At the r2SCAN level, orthorhombic Ca8 Ge2 Mn1 O14 [Imm2] shows a maximum atom-resolved spin moment of 2.790 μ_B.